DFT results

formula & symmetry & case & theory & result \\
\hline
ramsdellite TiO2 & Pnma & Rh substituting for Ti, 1 in 8 & PBEsol & substitution energy 7.6 eV \\
potassium manganese fluoride & - & (100)-oriented slab, thickness of about 9 Å, with substitution of the outermost F by Cl & HSE06 & magnetic moment 1.0 μB per atom \\
MgLi$_2$Br$_4$ & Cmmm & Au dopant on a Mg site, on 1 of 8 sublattice sites & AM05 & net spin moment of the cell 1 μB; largest spin moment on one atom 0.362 μB \\
YPt2Ge & P63/mmc & (11-20) surface, 10.8 Å film & HSE06 & density of states within about 0.2 eV of the Fermi level 0.367 states/eV per atom \\